Calculated properties

crystal	symmetry	system	method	remark	change in the relaxed work of separation per Be atom (its segregation energy from the crystal to the new surface, negative if it embrittles) [eV]	relative change in the relaxed work of separation (from the pure crystal's) [%]
Ir (iridium)	Fm3̄m	decohesion at a (111) layer of beryllium atoms substituting for iridium, 3.91 Be atoms/nm² (1 per 4 primitive surface cells), charge-neutral supercell, cleaved between atomic layers 2.22 Å apart	r2SCAN+rVV10 on r2SCAN geometries	the same calculation in r2SCAN missed its lab check	0.08	0.8